DFT results

* YFeCoB<sub>2</sub> (I-4m2, No. 119): MACE-MPA-0 (machine-learned potential) YCo<sub>2</sub>B<sub>2</sub>–YFe<sub>2</sub>B<sub>2</sub> mixing energy (I4/mmm endmembers as reference) -14.80 meV atom⁻¹